At the LAK on r2SCAN geometries level, an O atom (bonded to 2 Ga and 1 Zn; 1.67 Å from the defect) at an O vacancy (charge +2; the missing O was bonded to 2 Ga and 1 Zn; nearest metals Ga at 1.9 Å, Zn at 2.1 Å, Ga at 2.6 Å, Ga at 3.4 Å and Ga at 3.4 Å) in amorphous In-Ga-Zn oxide (In:Ga:Zn = 1:4:1) (remark: such values missed their lab check; a learned potential made the glass; includes a lasting rearrangement of the glass) shows a nuclear quadrupole coupling constant C_Q of ¹⁷O of 6.21 MHz.

At the ωB97M-V/SMD//B3LYP-D4 level, the intermediate in the aqueous oxidation of the Si-H bond of SiH-H on an edge of a ten-atom cage cut from silicon and capped with H, as on a (100) face (a cluster model of silicon) by H2O2 with NH3 (3 further explicit waters, etchant at 1 mol/L, its parts already together, multistep oxidation; at this point: adduct) shows a Wiberg bond index of the Si–H bond to the leaving group of 0.90, an IAO partial charge of the central Si of 0.53 e, a charge of the departing H atom in the intrinsic atomic orbital basis of -0.16 e and a Si-O Wiberg bond order (new bond) of 0.36.